{"compound": "amorphous InGaZnO4 of low density (4.75 g/cm³)", "system": "Ga atom (bonded to 5 O; 2.51 Å from the defect) at interstitial H (charge +1; as a hydroxyl; nearest metals Ga at 2.5 Å, In at 2.8 Å, In at 2.9 Å, In at 3.0 Å and In at 3.0 Å)", "method": "HSE06 on r2SCAN geometries", "remark": "such values missed their lab check; a learned potential made the glass; includes a lasting rearrangement of the glass", "⁷¹Ga quadrupole coupling C_Q (eQV_zz/h) [MHz]": -11.4}